Simulation summary

CaMnF6 [C2/m], (010) surface, 14.3 Å film; TM; magnetic moment per atom 0.38 μB per atom
(100)-oriented VCo4Ga3 surface [I4/mmm], 10.0 Å thick; r2SCAN meta-GGA (remark: doubtful: the cell isn't fully relaxed); magnetic moment per atom 0.38 μB per atom
Fe2Ni3Al3 [Amm2]; DFT (PBEsol); magnetic moment per atom 0.52 μB per atom
VNbO4 [C2/m], (110) surface, 3.7 Å film; HSE06 hybrid DFT; magnetic moment per atom 0.33 μB per atom
MoTlOCl4 [C2], freestanding sheet, 1 ML; HSE12s; magnetic moment per atom 0.14 μB per atom
YbCr2Si2 [I4/mmm]; DFT (PBEsol); magnetic moment per atom 0.08 μB per atom
TbTiSi [P4/nmm]; r2SCAN meta-GGA; magnetic moment per atom 2.46 μB per atom
(110)-oriented Pt3Ni2Au surface [P4/mmm], 3.9 Å thick; v2-sregTM; magnetic moment per atom 0.51 μB per atom
Fe2AgS3, film, in (001) orientation,, ca. 11 Å thick, outermost sulfur exchanged for tellurium; DFT-LDA; magnetic moment per atom 0.32 μB per atom
(100)-oriented ErMn2Ge2 surface [I4/mmm], 3.9 Å thick; r2SCAN meta-GGA; magnetic moment per atom 2.20 μB per atom
(010)-oriented Fe5PtPdNi3 surface [Amm2], 7.2 Å thick; SOGGA; magnetic moment per atom 1.70 μB per atom
(11-20)-oriented LaRuSbO6 surface [P312], 7.9 Å thick; r2SCAN+D3(BJ); magnetic moment per atom 0.22 μB per atom
GdCu2In, film, in (110) orientation,, approximately 9 Å thick; DFT (PBEsol); magnetic moment per atom 1.80 μB per atom
NpOs2Si2 [I4/mmm], (100) surface, 6.2 Å film; PBEsol+SOC; magnetic moment per atom 0.70 μB per atom
VSnO4 [I41md]; HSE03; magnetic moment per atom 0.17 μB per atom
La2ZnRhO6 [P21/c], (010) surface, 8.5 Å film; HSE06 hybrid DFT; magnetic moment per atom 0.10 μB per atom